| formula | symmetry | method | ΔE<sub>f</sub> [eV atom⁻¹] |
|---|---|---|---|
| Pb<sub>2</sub>Ru | P4/mmm, No. 123 | RPA@r2SCAN | 0.25 |